Calculated properties

transition-state theory on rev-vdW-DF2//r²SCAN+rVV10 (no better than guessing on published processes) run on clean Mo(110) vs. a-Si3N4, σ(NH2) = 4.3 nm⁻², σ(NH) = 4.3 nm⁻², initial uptake of MoCl5 after the inhibitor trimethylamine (100 Pa; a layer with a one-molecule gap in each cell wherever it stays), p_precursor = 10 Pa (remark: this method missed its lab check on sticking probabilities; first steps on ideal surfaces, not a film's selectivity; one patch of a glass that a learned potential made; the limits are for a further step that takes 1 s or no time; the slab has a lower form; this approach missed its lab check on selectivity; uptake on Mo(110) may be too high; uptake on Si3N4 may be too high) finished: lower estimate of log10 of the relative uptake rate, Mo(110) vs. Si3N4, at T = 550 °C = 0.4, upper limit of the log10 uptake-rate ratio Mo(110)/Si3N4 at 550 °C = 1.4